DFT results

Crystal & Space group & Case & Method & Remark & Result \\
\hline
As2 Rh1 Zr6 & P-62m & - & r2SCAN meta-GGA & - & states at the Fermi level 0.75 per eV per atom \\
SrWO4 & P4/nbm & - & r2SCAN meta-GGA & - & electron density of states mass 1.4 m_e; effective density of conduction states at 300 K 4.3e+19 per cm³; distance to the next conduction band 0.34 eV; hole mass 3.7 m_e; hole density of states mass 12 m_e; effective density of valence states at 300 K 9.9e+20 per cm³ \\
Cu1 Ir1 Pd1 Zr1 & Pmmm & - & r2SCAN meta-GGA & metallic, and in good metals electrons carry most of the heat & bulk over shear modulus 2.31; longitudinal sound speed 5.05 km/s; transverse sound speed 2.64 km/s; mean sound speed 2.96 km/s; Debye temperature 355 K; minimum lattice thermal conductivity 0.94 W/(m K) \\
NaPbMoF6 & P-31c & - & r²SCAN+U & - & site moments (Mo) 1.76 μB \\
C1 Na3 Ni1 O7 Si1 & P2$_{1}$/m & - & r²SCAN+U & - & volume 11 Å³ per atom \\
ZrCo4Au & F-43m & 197Au Mössbauer spectrum & r2SCAN meta-GGA & - & quadrupole splitting (Au) 0.00 mm/s \\
Ba1 In4 Mg6 & P-6m2 & - & r2SCAN meta-GGA & - & states at the Fermi level 0.29 per eV per atom \\
O6 Rh1 Sr2 Ta1 & I4/m & - & r²SCAN shifted to the HSE06 gap & - & onset of direct absorption at 1 per μm 3.49 eV; calculated onset above band gap 0.46 eV; onset of direct absorption at 10 per μm 4.35 eV; direct absorption at 589 nm 0.00 per μm; efficiency of an ideal solar cell 0.5 μm thick by direct absorption 1.4 % \\